Simulation summary

- TiPtZn2 (space group F-43m): r2SCAN density of states at the Fermi energy including spin-orbit interaction 0.36 per eV per atom, cohesive energy with SOC 3.78 eV atom⁻¹
- Cs3Np2ZrSe6 (space group C2/m): r2SCAN+rVV10 density of states at the Fermi energy including spin-orbit interaction 0.33 per eV per atom
- Ba4PtI3 (space group P2/c): r2SCAN+rVV10 density of states at the Fermi energy including spin-orbit interaction 0.16 per eV per atom
- Pd14SnSb (space group P4/mmm): r2SCAN density of states at the Fermi energy including spin-orbit interaction 0.77 per eV per atom
- Mg2IrGa3 (space group R-3m): r2SCAN density of states at the Fermi energy including spin-orbit interaction 0.34 per eV per atom
- CuIr2O6 (space group P42/mnm): r2SCAN+U density of states at the Fermi energy including spin-orbit interaction 0.40 per eV per atom
- Sc6Pd5Au (space group Cmmm): r2SCAN density of states at the Fermi energy including spin-orbit interaction 0.62 per eV per atom
- La2Rh3IrSn4 (space group P-4m2): r2SCAN density of states at the Fermi energy including spin-orbit interaction 0.63 per eV per atom
- ScHfPd6 (space group P4/mmm): r2SCAN density of states at the Fermi energy including spin-orbit interaction 0.25 per eV per atom
- La8Sn5Sb (space group I-4): r2SCAN density of states at the Fermi energy including spin-orbit interaction 0.87 per eV per atom
- CuAu4Al (space group Cmmm): r2SCAN density of states at the Fermi energy including spin-orbit interaction 0.31 per eV per atom
- Sc2GaSn3 (space group I41/amd): r2SCAN density of states at the Fermi energy including spin-orbit interaction 0.44 per eV per atom
- Cu2AsTe4 (space group P-42m): r2SCAN+rVV10 density of states at the Fermi energy including spin-orbit interaction 0.57 per eV per atom
- Pd6Sn2As (space group P-62m): r2SCAN density of states at the Fermi energy including spin-orbit interaction 0.20 per eV per atom
- WMo2Te4Se2 (space group P3m1): r2SCAN+rVV10 density of states at the Fermi energy including spin-orbit interaction 0.014 per eV per atom
- La3Ir2 (space group P-3m1): r2SCAN density of states at the Fermi energy including spin-orbit interaction 0.65 per eV per atom, cohesive energy with SOC 5.54 eV atom⁻¹
- Hf3Zr2Pt3 (space group P63/mcm): r2SCAN density of states at the Fermi energy including spin-orbit interaction 0.59 per eV per atom, cohesive energy with SOC 6.51 eV atom⁻¹
- Ag6InSb (space group P-6m2): r2SCAN density of states at the Fermi energy including spin-orbit interaction 0.24 per eV per atom
- Ba6AgAu2N (space group R3): r2SCAN density of states at the Fermi energy including spin-orbit interaction 0.72 per eV per atom
- BaPtSn (space group P213): r2SCAN density of states at the Fermi energy including spin-orbit interaction 0.20 per eV per atom
- RbTlBr2Cl (space group I4/mcm): r2SCAN+rVV10 density of states at the Fermi energy including spin-orbit interaction 0.22 per eV per atom
- MgNiSn2 (space group Cmmm): r2SCAN density of states at the Fermi energy including spin-orbit interaction 0.32 per eV per atom
- rhombohedral PuGa3: r2SCAN density of states at the Fermi energy including spin-orbit interaction 0.63 per eV per atom
- CaTa2Al4 (space group I4/mmm): r2SCAN density of states at the Fermi energy including spin-orbit interaction 0.54 per eV per atom, cohesive energy with SOC 4.77 eV atom⁻¹